{"compound": "aluminum nitride", "system": "platinum dopant on an aluminum site (Pt_{Al}), orientational average, Pt in an off-center position, net defect charge -3, free-carrier scattering omitted", "method": "r2SCAN + T-matrix and Boltzmann transport", "remark": "this method missed its lab check on dopants that give free carriers; the defect's scattering is probably a little low", "defect density required to reduce the lattice thermal conductivity by 10% at 300 K [cm^-3]": 9.9e+17, "defect density required to reduce the lattice thermal conductivity by 50% at 300 K [cm^-3]": 2e+19}
{"compound": "amorphous Si3N4 with 4.3×10¹⁴ cm⁻² NH2 and 4.3×10¹⁴ cm⁻² NH", "system": "reaction RuO4 → RuO4* (in which the surface's Si-N bond parts) at a full inhibitor layer of acetic acid (bound by AcOH + NH2* → C2H3O2* + NH3; 4.3 per nm²), less one molecule per cell,, lateral cell area: 1.16 nm²", "method": "r2SCAN+rVV10", "remark": "not checked against measurements; from a constrained structure, not a true saddle; its edge-sharing tetrahedra may be unusually reactive; one patch of a glass that a learned potential made; other bonds change too; the slab has a lower form; the true top may be higher", "apparent barrier (transition state vs. separated reactants) [eV]": 1.00, "activation barrier relative to the adsorbed state [eV]": 1.69, "change in transition-state energy on inhibition, inhibited minus uninhibited, most favourable site on each surface [eV]": 0.60}
{"compound": "Gd-doped layered hexagonal GaN (16.7% of cation sites, layers held flat)", "system": "wz (0001) in-plane lattice, ε∥ = -3%, 1 SQS, Ga40Gd8N48", "method": "DFT (PBEsol)", "remark": "the same calculation in HSE06 missed its lab check; 4f levels left out", "calculated energy gap (counting any defect levels) [eV]": 1.14}
{"compound": "monoclinic hafnium oxide", "space_group": "P21/c, No. 14", "system": "zirconium-hydrogen pair (Zr_{Hf}–H_{i}), charge +1, C1 symmetry, local vibrational mode: the 2nd highest of 2, a bend or wag of H across its bond to O", "method": "HSE06 at r2SCAN's lattice", "harmonic vibrational wavenumber [cm⁻¹]": 983}
{"compound": "bare Cu(111) surface", "system": "reaction RuO4 → RuO3* + O* at a full inhibitor layer of butylphosphonic acid (bound by BuPO3H2 → PC4H10O3* + ½ H2; 5.4 per nm²), lateral cell area: 1.48 nm²", "method": "rev-vdW-DF2//r2SCAN+rVV10", "remark": "not checked against measurements; a higher saddle may lie on the way; from a constrained structure, not a true saddle; the adsorbed precursor is ionized, so this holds only at about one per cell; the inhibitors move aside, over an unknown barrier", "activation barrier relative to the adsorbed state [eV]": 2.49}
{"compound": "gas-phase H2O⁺ formation via e⁻ + NbCl5(OH2) → NbCl5 + H2O⁺ + 2e⁻", "method": "B2GP-PLYP-D3(BJ)//ωB97X-D3(BJ)", "remark": "not checked against measurements", "thermochemical threshold Eth(0 K) [eV]": 13.11}
{"compound": "niobium arsenide", "space_group": "I41md, No. 109", "system": "free-standing wire, 0.43 nm across and running along [110],, 4 atoms/cell, cell formula Nb2As2, 300 K, I ∥ wire axis", "method": "PBEsol on rescaled r2SCAN geometries", "remark": "not checked against measurements", "ballistic conductance Gb [G₀]": 1.71, "G_ballistic/A [×10¹⁵ S/m²]": 0.931, "(G_bal/A)/(G_bal/A)_bulk": 15.1, "relative conductivity σ/σ_bulk (constant-τ approximation, same τ for both)": 24.3, "relative contribution of the majority spin channel to the total ballistic conductance [%]": 59}
{"compound": "the gas-phase reaction Mo(OEt)5 → Mo(OEt)4 + OEt", "method": "PBE0-D3(BJ)", "remark": "not checked against measurements", "bond dissociation enthalpy at 298 K [kJ/mol]": 288.1, "reaction entropy change at 298 K, 1 bar [J/(mol K)]": 212}